{"formula": "BiSbS3", "sg": "C2/m", "xc": "PET-OMAD-S+D3(BJ) (machine-learned potential)", "heat of formation [eV/atom]": -0.44}
{"formula": "NaLi7B4O10", "sg": "P1", "xc": "DFT (PBE)", "heat of formation [eV/atom]": -2.26}
{"formula": "SiSn", "sg": "P3m1", "xc": "DFT (PBE)", "remark": "doubtful: it includes the strain energy of another functional's geometry", "heat of formation [eV/atom]": 0.16}
{"formula": "TaNbC", "sg": "P3m1", "xc": "PET-OMAD-S (machine-learned potential)", "heat of formation [eV/atom]": -0.60}